DFT results

With r2SCAN, we obtain for the (112̄0) Li₂HCl surface (space group R3̄m) (5.0 Å thick) an E_surf of 0.43 J m-2.
With PBEsol, we obtain for Si_Ga (site 1 of 5) in SrZn₃Ga₉ (space group C2/m) (5.56% Si-doped) a length of lattice vector a of 5.111 Å, a lattice parameter b of 14.84 Å, a unit-cell edge length c of 6.672 Å, a ⟨dNN⟩ (dopant site, 6-fold coordination) of 2.667 Å and a relative change in mean atomic volume of -0.703 %.
Calculations on the (010) V₅Mn₆Ge surface (space group Cmmm) (6.0 Å thick) with r2SCAN (remark: doubtful) yield a workfunction of 4.62 eV.
Calculations on neutral Va_Zn (next to 8 La, 2 Pt and 4 Zn) in La₆PtZn₅ (space group C2/m) (36-atom simulation cell, with respect to the elemental phases) with SOGGA11 (remark: doubtful: it includes the strain energy of another functional's geometry) yield an energy of formation of 0.07 eV.
With vdW-DF2, we obtain for NbPtPd₄ (space group Cmmm) a density of electronic states g(E) within roughly 0.4 eV on either side of the Fermi level of 0.784 states/eV per atom.
Calculations on C_B in YRh₄B₄ (space group P4₂/nmc) (1 of 16 replaced) with HSE06 yield a density of electronic states g(E) within roughly 0.4 eV on either side of the Fermi level of 0.291 states/eV per atom.
Calculations on Br_Te in Zr₆RuTe₂ (space group P31m) (1 of 6 replaced) with PBEsol yield an energy of substitution of 1.30 eV.
With PET-OMat-S (machine-learned potential), we obtain for Y2SnC (space group R-3m) a V/N of 22.6 A^3/atom.
Calculations on YTi₂Co₃ (space group P4/mmm) with vdW-DF-C09 yield a density of electronic states g(E) within roughly 0.2 eV on either side of the Fermi level of 0.891 states/eV per atom.
Calculations on the (11-20) surface of NiCuAl2 (space group R3m) (8.2 Å film) with SOGGA yield a density of electronic states g(E) within roughly 0.2 eV on either side of the Fermi level of 0.569 states/eV per atom.
Calculations on the (010) surface of Mg2GeSiO6 (space group P21/c) (5.0 Å film) with r2SCAN+rVV10 yield a computed bandgap energy of 3.31 eV.
Calculations on neutral Zr_Nb in Zr₃Nb₂Ge₃ (space group P6₃/mcm) (32-atom simulation cell, with respect to the elemental phases) with PBEsol yield an energy of formation of -0.33 eV.
With PET-OMat-S (machine-learned potential), we obtain for the (110) Y₂ZrAs₃ surface (space group I4/mmm) (11.3 Å thick) an E_surf of 0.56 J m-2.
Calculations on a neutral Ga-on-As antisite (site 5 of 6) in Ga3Al2BAs6 (space group P3m1) (48-atom cell, from the pure elements) with LDA (remark: doubtful: it includes the strain energy of another functional's geometry) yield an energy of formation of 1.50 eV.
Calculations on Sb₆SeS₅ (space group P1) with rev-vdW-DF2 yield a V/N of 26.7 A^3/atom.
Calculations on neutral Va_Ni (next to 1 Si and 7 V) in V₃CoNi₂Si₃ (space group P3m1) (calculated in a cell of 36 atoms) with r2SCAN yield a density of electronic states g(E) within roughly 0.4 eV on either side of the Fermi level of 0.624 states/eV per atom, an electron spin polarization in an energy window around EF of -6.48 %, a net μ_spin per cell of 9.712 μB and a maximum atom-resolved spin moment of 1.687 μB.
With HSE06, we obtain for MgB₄ (space group Pnma) a computed maximum gap around the Fermi energy of 0.712 eV and a computed HOMO-LUMO energy gap ΔEHL of 0.712 eV.
With PBEsol, we obtain for ordered Hf₀.₁₂₅Zr₁.₈₇₅S (space group P3m1) a density of electronic states g(E) within roughly 0.4 eV on either side of the Fermi level of 0.590 states/eV per atom.
With PBEsol+DMFT, we obtain for Mn₃Co (space group P4/mmm) a largest long-lived d-shell local moment in the paramagnetic state of 3.357 μB and a largest unscreened (instantaneous) d-shell local moment of 3.565 μB.
With r2SCAN, we obtain for the (010) RbInP surface (space group C2/m) (6.2 Å thick) an E_surf of 0.51 J m-2.
Calculations on a neutral Ti vacancy in TiCoGe2 (space group P4/nmm) (32-atom cell) with r2SCAN+SOC yield a density of electronic states g(E) within roughly 0.4 eV on either side of the Fermi level of 0.536 states/eV per atom.
With PET-OMat-S (machine-learned potential), we obtain for TiBi₂ (space group Fddd) (remark: without LO-TO splitting) a top zone-centre optical mode of 224 cm^-1.
Calculations on HfPtAl (space group P6̄2m) with HISS+SOC (remark: doubtful: the cells may differ in a second way, such as a distortion that only some of them made, so their differences needn't come from the stated change) yield a density of electronic states g(E) within roughly 0.4 eV on either side of the Fermi level of 0.197 states/eV per atom.
Calculations on neutral Pt_Se (site 1 of 2) in a sheet of ordered PtS₀.₅Se₁.₅ (calculated in a cell of 24 atoms) with r2SCAN (remark: doubtful) yield an E_vac − E_VBM of 6.05 eV.